| Crystal | Symmetry | Case | Functional | Remark | Substitutional energy [eV] |
|---|---|---|---|---|---|
| Cs2TiPS | P2/m | substitutional selenium on the phosphorus site, 1 in 5 | DFT (PBE) | - | -0.76 |
| Ta2Nb3C5 | R-3m | substitutional bismuth on the tantalum site, 1 in 8 | DFT (PBE) | - | 7.42 |
| Sc6In2CN | Fm-3m | substitutional gallium on the indium site, 1 in 8 | DFT (r2SCAN) | - | 0.05 |
| WVS4 | P-6m2 | substitutional antimony on the vanadium site, 1 in 4 | PBE+D3(BJ) | - | 4.32 |
| ThSiS | I4/mmm | substitutional aluminum on the silicon site, 1 in 10 | DFT (PBEsol) | doubtful | 0.71 |
| ScCrC2 | P63/mmc | N substituting for C, 1 in 16 | DFT (PBEsol) | - | -0.50 |
| Sr2Ni2SiGe | Pmm2 | substitutional arsenic on the germanium site, 1 in 4 | DFT (r2SCAN) | - | -1.22 |
| B2 ruthenium monosilicide | - | substitutional germanium on the silicon site, 1 in 16 | SevenNet-0 (machine-learned potential) | - | 0.88 |
| wurtzite AlN | P63mc | C substituting for N, 1 in 18 | PBE+D3(BJ) | doubtful: it includes the strain energy of another functional's geometry | 5.09 |
| CdZnSn2O6 | R3 | substitutional copper on the cadmium site, 1 in 4 | PET-OMat-S (machine-learned potential) | - | 2.06 |
| Ge2Si | P-1 | substitutional tin on the germanium site (site 3 of 4), 1 in 16 | optB88-vdW | doubtful | 0.44 |
| 6H-carborundum | P63mc | substitutional indium on the silicon site (site 3 of 3), 1 in 24 | DFT-LDA | doubtful: it includes the strain energy of another functional's geometry | 4.40 |